Computed values

| crystal | space group | case | theory | remark | result |
|---|---|---|---|---|---|
| reaction H2O2* → 2 OH* on Rh(111) precovered with 1.3 hfac per nm² | - | 1.57 nm² cell, hfac: hexafluoroacetylacetonate | harmonic transition-state theory on rev-vdW-DF2 | this method missed its lab check on clean surfaces' barriers; an adsorbed state may be short-lived; the saddle is mainly another motion than the bond's breaking | base-10 logarithm of the forward reaction rate constant in s⁻¹ at 200 °C 11.9; base-10 logarithm of the forward reaction rate constant in s⁻¹ at 300 °C 11.9; base-10 logarithm of the forward reaction rate constant in s⁻¹ at 400 °C 11.9 |
| HfO2 | Pca21 | Zr on Hf's site next to a vacancy of O, charge +1, spin 1/2, on the O site with 3 Hf at a mean 2.10 Å, about C1 symmetry, nucleus: Hf with 6 O at 2.01 to 2.22 Å, 3.92 Å from the atom with the most spin | DFT-HSE06 | the electron may be partly the host's own; the isotropic part lacks core polarization | A_iso(¹⁷⁷Hf) 49.6 MHz; axial part (A∥ − A_iso)/2 of the ¹⁷⁷Hf hyperfine tensor 7.10 MHz |
| polar orthorhombic (Pca21) HfO2 with La on 6.25% of the cation sites and H on 3.12% of the anion sites | - | stress-free, one quasi-random Hf30La2O62H2 cell, uniform polarization reversal through the tetragonal structure | r2SCAN+rVV10 | the tetragonal structure is distorted | cell volume per cation at the saddle point 33.92 Å³; computed band gap Eg (at the transition state) 4.8 eV |
| Zn4SeS3 | #215 | silicon replacing sulfur, ordered alloy, chemical potentials referenced to the elemental phases | rev-vdW-DF2 with HSE06 band edges | not checked against measurements | formation energy with the Fermi level at midgap 4.26 eV; most stable charge state with the Fermi level at midgap 0.00 e |
| wurtzite GaN | P63mc | interstitial F next to interstitial H, net spin 1 μB at charge +1 and 0 μB at charge 0, in a metastable form at charge 0 | HISS | the same atoms are lower as another defect; from an extrapolated curve; such values missed their lab check | energy released on relaxing charge state +1 from the equilibrium geometry of charge state 0 to its own 1.93 eV; electron–phonon coupling strength (Huang–Rhys factor) in charge state +1, from the geometry of charge state 0 48 |
| Ta(CH3)3Cl2(ads) → Ta(CH3)3Cl(ads) + Cl(ads) on Al-terminated Al3Ta(110) at an Cl precoverage of 7.2 nm⁻² | - | periodic surface cell of 1.4 square nanometres | optB88-vdW//rev-vdW-DF2 | the same calculation in rev-vdW-DF2 missed its lab check on clean surfaces' barriers; the layer has a lower arrangement that the search missed; the barrier may be far too high, as the path may not begin at the reactant's lowest pose; the surface itself rearranges; counts from the reactant's rearranged layer; may include a further rebuilding of the surface; only an estimate, as no saddle converged | transition-state level on the energy profile, with the gas-phase reactant as zero 0.91 eV |
| diamond-cubic Ge | - | substitutional sulfur atom neighboring a substitutional silicon atom, at the measured lattice, charge +1, spin 1/2, about Cs symmetry, nucleus: Ge with 4 Ge at 2.44 to 2.45 Å, 3.92 Å from the atom with the most spin | DFT-HSE06 | - | local spin population from Voronoi analysis 0.034 electrons; s-projected spin magnetization within the atom's PAW sphere 0.005 electrons; site-projected net spin of p character (PAW sphere) 0.013 electrons; Nd↑ − Nd↓ in the atom's PAW sphere 0.002 electrons |
| VC | Fm-3m | F trapped at a vacancy of C, F next to 6 V and 12 C, including the vacancy's formation, F taken from F2 gas, removed C referred to the pure element | r2SCAN+rVV10 on rescaled r2SCAN geometries | not checked against measurements; run without spin, though r2SCAN would give the crystal moments | E_sol (no ZPE) -3.37 eV; impurity solution energy after r2SCAN zero-point correction -3.35 eV |